First-principles data

Task: estimate the r2SCAN result for Nb3 Ta2 Ti1 [P4/mmm, No. 123] (under uniaxial strain of -3% in the [110] direction).
Answer: average volume per atom 17.8 Å³ per atom

Q: What does rVV10 give for As1 P3 Se2 Te4 [Cm, No. 8]?
A: The average volume per atom is 26.9 Å³ per atom.

Q: What does PBEsol give for Si7C [P-4m2] (+1% biaxial strain in the (001) plane)?
A: The average volume per atom is 17.4 Å³ per atom.

Task: estimate the HSE06 result for Mo3Rh2Pt [P-6m2].
Answer: average volume per atom 14.5 Å³ per atom